First-principles data

r²SCAN run on La2Re3B7 [Pcca] finished: CIE 1976 lightness = 76, color coordinate a* = 2, CIELAB b* = 2, C* value in CIELAB color space = 3